DFT results

| crystal | case | functional | remark | thermochemical threshold energy at 0 K [eV] |
|---|---|---|---|---|
| gas-phase reaction e + CF$_{3}$CH$_{2}$ → CF$_{3}$CH⁺ + H + 2e with rearrangement of the fragment ion | parent molecule: 2,2,2-trifluoroethyl radical | r2SCAN-D4//ωB97X-D3(BJ) | not checked against measurements | 12.31 |